## PtCu₃Al₆ [Pm, monoclinic], +2% axial strain in the [001] direction
PET-MAD-S 1.6 (machine-learned potential) results
volume: 15 Å^3/atom